TiCl4 adsorption complex on OH-covered amorphous HfO2, with 6.7 OH groups/nm², undissociated, 0.84 molecules/nm² by r²SCAN+rVV10 (remark: one small patch, and a learned potential made the glass; a bond of the surface opens) => length of the shortest adsorbate-to-surface Cl-Hf bond 2.65 angstrom, length of the shortest adsorbate-to-surface Ti-O bond 1.71 angstrom, shortest O-H···Cl hydrogen bond length, from surface H to acceptor Cl 2.15 angstrom, largest change in Ti-Cl bond length on adsorption 0.314 angstrom